We ran hybrid DFT (HSE06) on an O vacancy with added 2 H near the interface of orthorhombic Hf0.5Zr0.5O2(100) on amorphous SiO2 (0.7 Å into the orthorhombic Hf0.5Zr0.5O2 from interface 1) (remark: one site in one model; the passivant doesn't stay bonded at the defect; its depth differs with its charge; this method missed its lab check) and found that its Fermi contact coupling of 91Zr at the atom carrying the most spin, charge state +3 is -194.4 MHz.

When an O vacancy near the interface of amorphous ZrO2 on amorphous Al2O3 (5.7 Å into the amorphous ZrO2 from interface 1, at a site bonded to 3 Zr) is calculated with hybrid DFT (HSE06) (remark: one site in one model; this method missed its lab check), the Fermi contact coupling of 91Zr at the atom carrying the most spin, charge state +1 is -66.2 MHz.